First-principles data

r2SCAN run on tetragonal tungsten disilicide [I4/mmm, No. 139], Re_i migration finished: transition-state rhenium magnetic moment = 0 μB, defect relaxation volume in the saddle-point configuration = 31.9 Å³, nearest rhenium-silicon distance at the transition state = 2.15 Å, nearest rhenium-tungsten distance at the transition state = 2.40 Å